Simulation summary

Task: estimate the r2SCAN result for Ba3Pt2Ag4 (C2/m).
Answer: free-carrier plasma energy without interband screening 3.30 eV, minimum unscreened plasma energy over polarizations 2.36 eV, lowest plasmon energy ħω_pl 19.58 eV, solar absorptance at zero transmittance 53 %, fraction of daylight transmitted by a 10-nm-thick film 39 % and spectral width of the hyperbolic regime 0.00 eV